At the DFT (r2SCAN) level, an O atom (bonded to 2 In, 1 Ga and 1 Zn; 3.07 Å from the defect) at interstitial H (charge -1; as a hydroxyl; nearest metals Zn at 2.4 Å, In at 2.5 Å, In at 2.5 Å, In at 2.6 Å and Ga at 2.9 Å) in low-density a-InGaZnO4 model with ρ = 5.53 g·cm⁻³ (remark: not checked against measurements; a learned potential made the glass; it may ionize in a larger cell; metals trap two of the electrons, and in HSE06 such forms are almost never as stable as charge +1; without the cell's charged background, about 0.2 eV higher per unit of positive charge; with the core hole its sign may differ) shows an initial-state O 1s binding energy relative to the average for oxygen in the defect-free film of 0.27 eV and an initial-state O 1s core-level shift (CLS) from the same atom's binding energy in the pristine structure of 0.04 eV.